With r2SCAN, we obtain for Sr on the Hf site complexed with an O vacancy in m-hafnium(IV) oxide (charge state -2, at the O site coordinated by 3 Hf at 2.04–2.14 Å) (remark: such values missed their lab check) an initial-state ΔEB(O 1s) w.r.t. perfect crystal (avg. of 2 atoms at r = 3.3 Å from defect center, lower-valued of 2 site types at this r) of -0.84 eV, an O 1s BE shift vs. defect-free bulk in the initial-state approximation (single atom 3.3 Å from the defect centre, higher-valued of 2 environments at this distance) of -0.36 eV, an O 1s XPS binding energy shift from the pristine host (initial-state approximation, one atom 3.5 Å away from the defect center) of -0.31 eV and an O 1s XPS binding energy shift from the pristine host (initial-state approximation, one atom 3.9 Å away from the defect center) of -0.27 eV.

Calculations on Hf on the In site complexed with Zn on the In site in bixbyite diindium trioxide (charge state 0, In site with 6 O neighbours at 2.13–2.23 Å and In site with 6 O neighbours at 2.18 Å) with r2SCAN (remark: such values missed their lab check) yield an O 1s core-electron binding energy shift ΔCEBE referenced to defect-free bulk (initial-state model, mean of 2 atoms at a distance of 1.4 Å from the defect centre) of -0.18 eV, an O 1s XPS binding energy shift from the pristine host (initial-state approximation, one atom 2.5 Å away from the defect center) of -0.23 eV, an initial-state O 1s core-level binding-energy shift relative to the perfect crystal (single atom 2.8 Å from the defect center, lower value of the 2 inequivalent sites at that distance) of -0.26 eV, an O 1s BE shift vs. defect-free bulk in the initial-state approximation (single atom 2.8 Å from the defect centre, higher-valued of 2 environments at this distance) of 0.08 eV, an O 1s XPS binding energy shift from the pristine host (initial-state approximation, one atom 2.9 Å away from the defect center) of 0.02 eV and an O 1s XPS binding energy shift from the pristine host (initial-state approximation, one atom 3.1 Å away from the defect center) of 0.10 eV.

With r2SCAN, we obtain for Ga on the Hf site complexed with La on the Hf site in ordered Hf0.5Zr0.5O2 [#7] (polar o-phase, (001) planes stacked Hf/Zr/Hf/Zr, q = -2) (remark: such values missed their lab check) an O 1s XPS binding energy shift from the pristine host (initial-state approximation, one atom 1.2 Å away from the defect center) of -0.41 eV, an O 1s XPS binding energy shift from the pristine host (initial-state approximation, one atom 1.8 Å away from the defect center) of -0.07 eV, an O 1s XPS binding energy shift from the pristine host (initial-state approximation, one atom 2.3 Å away from the defect center) of -0.19 eV, an O 1s core-electron binding energy shift ΔCEBE referenced to defect-free bulk (initial-state model, mean of 2 atoms at a distance of 2.8 Å from the defect centre) of -0.43 eV, an O 1s XPS binding energy shift from the pristine host (initial-state approximation, one atom 2.9 Å away from the defect center) of -0.33 eV and an O 1s XPS binding energy shift from the pristine host (initial-state approximation, one atom 3.0 Å away from the defect center) of -0.45 eV.

With r2SCAN, we obtain for Y on Zr's site next to a vacancy of O in ZrSiO4 [I41/amd] (charge +1) (remark: such values missed their lab check) an O 1s core-electron binding energy shift ΔCEBE referenced to defect-free bulk (initial-state model, mean of 2 atoms at a distance of 3.3 Å from the defect centre) of 0.40 eV, an O 1s core-electron binding energy shift ΔCEBE referenced to defect-free bulk (initial-state model, mean of 2 atoms at a distance of 3.4 Å from the defect centre) of 0.17 eV, a Si 2p XPS binding energy shift from the pristine host (initial-state approximation, one atom 3.5 Å away from the defect center) of 0.71 eV, an O 1s XPS binding energy shift from the pristine host (initial-state approximation, one atom 3.6 Å away from the defect center) of 0.76 eV, an O 1s XPS binding energy shift from the pristine host (initial-state approximation, one atom 3.9 Å away from the defect center) of 0.46 eV and an O 1s XPS binding energy shift from the pristine host (initial-state approximation, one atom 4.5 Å away from the defect center) of 0.41 eV.

Calculations on Al on the La site complexed with Hf on the La site in hexagonal lanthanum sesquioxide [#164] (charge state -1) with r2SCAN (remark: such values missed their lab check) yield an O 1s core-electron binding energy shift ΔCEBE referenced to defect-free bulk (initial-state model, mean of 2 atoms at a distance of 4.1 Å from the defect centre) of -0.41 eV and an O 1s XPS binding energy shift from the pristine host (initial-state approximation, one atom 5.3 Å away from the defect center) of -0.30 eV.

With r2SCAN, we obtain for Al on the Ti site complexed with F on the O site in rutile titanium(IV) oxide (charge state 0) (remark: such values missed their lab check) an O 1s XPS binding energy shift from the pristine host (initial-state approximation, one atom 2.0 Å away from the defect center) of -0.21 eV, an O 1s core-electron binding energy shift ΔCEBE referenced to defect-free bulk (initial-state model, mean of 2 atoms at a distance of 2.1 Å from the defect centre) of -0.17 eV, an O 1s XPS binding energy shift from the pristine host (initial-state approximation, one atom 2.2 Å away from the defect center) of -0.23 eV, an O 1s XPS binding energy shift from the pristine host (initial-state approximation, one atom 2.8 Å away from the defect center) of -0.21 eV, an O 1s core-electron binding energy shift ΔCEBE referenced to defect-free bulk (initial-state model, mean of 3 atoms at a distance of 3.0 Å from the defect centre) of -0.03 eV and an O 1s XPS binding energy shift from the pristine host (initial-state approximation, one atom 3.1 Å away from the defect center) of -0.03 eV.

With r2SCAN, we obtain for Si on Zr's site next to Y on Zr's site in monoclinic ZrO2 [P21/c] (charge -1) (remark: such values missed their lab check) an initial-state O 1s BE shift vs. pristine bulk (one atom at 2.9 Å from the defect center, highest-valued of 3 distinct environments there) of 0.39 eV, an O 1s XPS binding energy shift from the pristine host (initial-state approximation, one atom 3.2 Å away from the defect center) of -0.58 eV, an O 1s XPS binding energy shift from the pristine host (initial-state approximation, one atom 3.3 Å away from the defect center) of -0.40 eV, an O 1s XPS binding energy shift from the pristine host (initial-state approximation, one atom 3.5 Å away from the defect center) of 0.36 eV, an O 1s XPS binding energy shift from the pristine host (initial-state approximation, one atom 3.8 Å away from the defect center) of -0.33 eV and an O 1s XPS binding energy shift from the pristine host (initial-state approximation, one atom 4.1 Å away from the defect center) of -0.70 eV.

Calculations on Sb on Al's site in rhombohedral LaAlO3 [R-3c] (charge 0) with r2SCAN (remark: such values missed their lab check) yield an O 1s core-electron binding energy shift ΔCEBE referenced to defect-free bulk (initial-state model, mean of 3 atoms at a distance of 2.1 Å from the defect centre) of 0.36 eV and an O 1s core-electron binding energy shift ΔCEBE referenced to defect-free bulk (initial-state model, mean of 3 atoms at a distance of 2.2 Å from the defect centre) of -0.34 eV.

With r2SCAN, we obtain for Mg on the Ti site complexed with interstitial H in antiferrodistortive strontium titanium trioxide (charge state -1) (remark: such values missed their lab check) an O 1s XPS binding energy shift from the pristine host (initial-state approximation, one atom 1.3 Å away from the defect center) of 0.81 eV, an O 1s XPS binding energy shift from the pristine host (initial-state approximation, one atom 1.7 Å away from the defect center) of -0.17 eV, an O 1s core-electron binding energy shift ΔCEBE referenced to defect-free bulk (initial-state model, mean of 2 atoms at a distance of 2.2 Å from the defect centre) of -0.32 eV, an O 1s XPS binding energy shift from the pristine host (initial-state approximation, one atom 2.6 Å away from the defect center) of -0.36 eV, an O 1s XPS binding energy shift from the pristine host (initial-state approximation, one atom 2.8 Å away from the defect center) of -0.32 eV and an O 1s XPS binding energy shift from the pristine host (initial-state approximation, one atom 3.3 Å away from the defect center) of -0.04 eV.

Calculations on Sc on the Y site in cubic yttrium sesquioxide (charge q = 0, host site Y (CN 6, d(Y–O) = 2.28 Å)) with r2SCAN (remark: such values missed their lab check) yield an O 1s core-electron binding energy shift ΔCEBE referenced to defect-free bulk (initial-state model, mean of 6 atoms at a distance of 2.2 Å from the defect centre) of -0.01 eV and an O 1s core-electron binding energy shift ΔCEBE referenced to defect-free bulk (initial-state model, mean of 6 atoms at a distance of 4.3 Å from the defect centre) of 0.02 eV.

Calculations on Sb on the Ge site complexed with an O vacancy in rutile germanium(IV) oxide (charge state +1) with r2SCAN (remark: such values missed their lab check) yield an O 1s XPS binding energy shift from the pristine host (initial-state approximation, one atom 4.4 Å away from the defect center) of 0.67 eV.

With r2SCAN, we obtain for In on the Ga site complexed with Zr on the Ga site in monoclinic gallium sesquioxide (charge state +1, at the Ga site coordinated by 6 O at 1.94–2.07 Å) (remark: such values missed their lab check) an initial-state O 1s core-level binding-energy shift relative to the perfect crystal (single atom 3.4 Å from the defect center, lower value of the 2 inequivalent sites at that distance) of 0.14 eV, an O 1s BE shift vs. defect-free bulk in the initial-state approximation (single atom 3.4 Å from the defect centre, higher-valued of 2 environments at this distance) of 0.23 eV and an O 1s XPS binding energy shift from the pristine host (initial-state approximation, one atom 4.7 Å away from the defect center) of 0.56 eV.

With r2SCAN, we obtain for C on the N site complexed with a N vacancy in sinoite (disilicon dinitride oxide) (charge state +2) (remark: such values missed their lab check) an O 1s XPS binding energy shift from the pristine host (initial-state approximation, one atom 2.5 Å away from the defect center) of 1.66 eV, an initial-state N 1s core-level binding-energy shift relative to the perfect crystal (single atom 2.6 Å from the defect center, lower value of the 2 inequivalent sites at that distance) of 1.27 eV, a N 1s BE shift vs. defect-free bulk in the initial-state approximation (single atom 2.6 Å from the defect centre, higher-valued of 2 environments at this distance) of 1.58 eV, an O 1s XPS binding energy shift from the pristine host (initial-state approximation, one atom 2.9 Å away from the defect center) of 2.15 eV, an O 1s XPS binding energy shift from the pristine host (initial-state approximation, one atom 3.3 Å away from the defect center) of 0.62 eV and an initial-state N 1s core-level binding-energy shift relative to the perfect crystal (single atom 3.6 Å from the defect center, lower value of the 2 inequivalent sites at that distance) of 1.52 eV.

Calculations on F on the O site complexed with K on the Sn site in alpha-tin(II) oxide [#129] (charge state 0) with r2SCAN (remark: such values missed their lab check) yield an O 1s core-electron binding energy shift ΔCEBE referenced to defect-free bulk (initial-state model, mean of 2 atoms at a distance of 2.4 Å from the defect centre) of -0.45 eV, an O 1s XPS binding energy shift from the pristine host (initial-state approximation, one atom 3.1 Å away from the defect center) of -0.53 eV, an O 1s core-electron binding energy shift ΔCEBE referenced to defect-free bulk (initial-state model, mean of 2 atoms at a distance of 3.4 Å from the defect centre) of -0.01 eV and an O 1s core-electron binding energy shift ΔCEBE referenced to defect-free bulk (initial-state model, mean of 2 atoms at a distance of 5.2 Å from the defect centre) of -0.19 eV.

With r2SCAN, we obtain for C on the O site complexed with Zr on the Al site in α-aluminum(III) oxide (charge state -1) (remark: such values missed their lab check) an O 1s XPS binding energy shift from the pristine host (initial-state approximation, one atom 3.2 Å away from the defect center) of -0.47 eV, an O 1s XPS binding energy shift from the pristine host (initial-state approximation, one atom 3.3 Å away from the defect center) of -0.67 eV, an O 1s XPS binding energy shift from the pristine host (initial-state approximation, one atom 3.6 Å away from the defect center) of -0.37 eV and an O 1s XPS binding energy shift from the pristine host (initial-state approximation, one atom 3.8 Å away from the defect center) of -0.68 eV.